DFT results

Crystal; Symmetry; Case; Theory; Remark; Result
Te4TiW; -; two-dimensional structure; WC; -; energy of formation -0.3 eV per atom
zinc-blende InP; #216; neutral In vacancy, 32-atom simulation cell; PBE; doubtful: the moment doesn't fit the electron count, so bands are partly filled on this k-mesh; "net spin moment of the cell 1.888 μB; largest spin moment on one atom 0.154 μB"
trigonal AlGa3N4; #156; -; PBE; -; "lattice constant a 3.195 Å; lattice constant c 10.39 Å"
trigonal Br6ScV; #162; Mg dopant on a Sc site, 1/6 substitution; r2SCAN; doubtful; "density of states within about 0.4 eV of the Fermi level 0.382 states/eV per atom; spin polarisation near the Fermi level 99.33 %"